A surface Hf atom (bonded to 6 O, and to O of the adsorbate; 1.8 Å below the adsorbate-free surface's top heavy atom; one of 2 alike) beside reacted HCOOH (split into CHO2 (on Hf) and H (on O)) on hydroxylated m-HfO$_{2}$(-111) slab with 2.3 singly coordinated and 2.3 bridge-bonded OH groups per nm² of surface (coverage 0.76 × 10¹⁴ cm⁻²) was studied in PBEsol ΔSCF on r2SCAN+rVV10 geometries (remark: its lab check passed, but had no case like this; other products may be lower; less sure for a transition metal in a compound), where its Hf 4f7/2 CLS relative to the substrate component equals 0.15 eV.